Calculated properties

In2YAl3N6 (Cm, No. 8), (001) in-plane biaxial strain of +1% | DFT-PBEsol | lattice constant a: 12.47 Å | lattice constant b: 3.377 Å | lattice constant c: 7.775 Å | density: 5.059 g/cm³ | mean distance to the nearest neighbour: 1.965 Å | shortest distance from Y to its first shell of neighbours: 2.165 Å
NbZrSi2O8 (I-4m2, No. 119), uniaxially strained by +1.2% along [001] | DFT-PBE | density of states within about 0.4 eV of the Fermi level: 0.247 states/eV per atom
IrCu3 (Cmmm, No. 65), under 8 GPa pressure | DFT-r2SCAN | longest distance from Ir to its first shell of neighbours: 2.661 Å | change in volume: -3.632 %
CoNbSe4 (P-6m2) | rev-vdW-DF2 | density of states within about 0.2 eV of the Fermi level: 0.798 states/eV per atom